Computed values

hydroxylated monoclinic HfO2(-111), with 2.3 terminal OH and 2.3 bridging OH per nm², reaction O-H* + HfBr4 → O-HfBr3* + HBr (first ligand exchange), 1.31 nm² cell
functional: ωB97M-V//r²SCAN+rVV10
remark: not checked against measurements
precursor-state adsorption energy before reaction (negative = bound): -3.07 eV

a-In–Ga–Zn–O with cation ratio In:Ga:Zn = 2:2:1, O atom (bonded to 1 In and 2 Ga at 1.84 to 2.12 Å) (the higher in coupling of 2 such), defect-free, melt-quenched sample 4
functional: r²SCAN with semicore states
remark: such values missed their lab check; a learned potential made the glass
¹⁷O C_Q: 6.10 MHz

initially clean Ge(100)-p(2×2) with buckled dimers after adsorption of 7.8 Br atoms per nm², 1.28 nm² surface cell
functional: r²SCAN+rVV10
remark: a rebuilt layer, which a real surface needn't reach; this method missed its lab check on level shifts
ΔE_vac vs. the unmodified surface (referenced to the potential deep in the slab): 1.10 eV

isolated neutral Ar–Re atom pair, lowest potential curve found, separated-atom asymptote set to zero
functional: scalar-relativistic ωB97M-V
remark: not checked against measurements
pair potential V(r) at r = 0.3 Å: 7812.4 eV
pair potential V(r) at r = 0.35 Å: 5226.7 eV
pair potential V(r) at r = 0.4 Å: 3608.8 eV
pair potential V(r) at r = 0.45 Å: 2537.9 eV
pair potential V(r) at r = 0.5 Å: 1823.7 eV
pair potential V(r) at r = 0.6 Å: 1010.0 eV

amorphous Ga-Zn-O with Ga:Zn = 1:1, Ga atom (bonded to 4 O; 2.14 Å from the defect) at an O vacancy (charge 0; the missing O was bonded to 2 Ga and 1 Zn; nearest metals Ga at 1.4 Å, Zn at 1.8 Å, Ga at 2.1 Å, Ga at 3.3 Å and Zn at 3.3 Å)
functional: LAK on r²SCAN geometries
remark: such values missed their lab check; a learned potential made the glass
⁷¹Ga NMR quadrupolar coupling parameter C_Q: 21.9 MHz

Si vacancy with added 2 H near the interface of Si3N4 on Si(001), in the silicon, 3.8 Å away from interface 1
functional: HSE
remark: one site in one model
total spin magnetic moment (q = +1): 1 Bohr magnetons
maximum Hirshfeld spin moment on a single atom (Si), charge state +1: 0.50 Bohr magnetons

orthorhombic Ni2Si (dinickel silicide) [Pnma, no. 62], off-center H on Ni's site, Wyckoff 4c site of Ni, shortest interatomic distance 2.29 Å (to Si)
functional: RPBE
remark: not checked against measurements
defect formation energy relative to the lowest-energy H site at the Ni-rich limit where a native defect becomes spontaneous: 1.46 eV
defect formation energy relative to the lowest-energy H site at the Si-rich limit where a native defect becomes spontaneous: 0.06 eV
formation energy above that of the most favorable H site, for chemical potentials at the middle of their allowed range: 0.28 eV

Ti on the Sc site at the Σ5 (210)[001] symmetric tilt grain boundary of L1_2 Al3Sc, 2.68 solute atoms/nm²
functional: PBEsol + Landauer transport
remark: the same calculation in r2SCAN missed its lab check on pure metals' clean boundaries; may not be converged
segregation-induced change in GB specific resistance: 0.17 fΩ m²
specific resistance: 1.65 fΩ m²
mean reflection coefficient for electrons: 48.8 %
G/A (Landauer): 0.2963 ×10¹⁵ S/m²

B-tantalum pentoxide, bromine-for-oxygen substitution (Br_O), 4e site, 2-fold Ta coordination, ⟨d⟩ = 1.91 Å
functional: r²SCAN with HSE06 band edges
remark: this method missed its lab check on levels
zero-phonon line for electron capture in charge state +3: 3.75 eV
E_rel (e⁻ capture at q = +3): 2.29 eV
mean phonon energy E_ph for capture of an electron by the +3 charge state: 54 meV
lower bound on the HR factor for electron capture at charge +3: 42.7
classical barrier for nonradiative electron capture in the +3 charge state: 0.23 eV
emission FWHM at 300 K for electron capture in charge state +3: 0.94 eV

bare NiAl(110), Cl atom (bonded to Al and 2 Ni of the surface) of reacted Si2Cl6 (split into Cl5Si2 (on Ni) and Cl (on Al and Ni)), coverage 1.08 per nm²
functional: r²SCAN on r²SCAN+rVV10 geometries
remark: other products may be lower
Bader atomic charge q(Cl) in the electronic ground state: -0.70 e
Q_Bader of Cl (final state, incl. core-hole charge): -0.13 e
gain in QTAIM electron population of the adsorbate due to the core hole (exaggerates the charge transfer): 0.50

4H-silicon carbide, hydrogen–oxygen defect pair (H_i–O_i), 4H polytype, charge 0, spin 1/2, about C1 symmetry, nucleus: Si with 3 C at 1.83 to 1.89 Å and 1 O at 1.87 Å, with the most spin
functional: DD-PBE0 on HSE06 geometries
remark: this charge is never the stable one
site spin magnetisation (Voronoi-cell integration): 0.197 electrons

Al-doped rutile TiO2 with 1 Al replacing Ti and 1 interstitial H per 8 formula units, lowest-energy config. found, (001) film, ε_biaxial = 0%, SG P1
functional: r²SCAN+rVV10
remark: not checked against measurements
effective coordination number of Ti: 5.7
maximum displacement of titanium atoms from their ideal sites: 0.23 Å
maximum displacement of oxygen atoms from their ideal sites: 0.22 Å
mean H–X distance (X = bonded atom): 0.979 Å
min. H bond length: 0.979 Å
effective coordination number of H: 1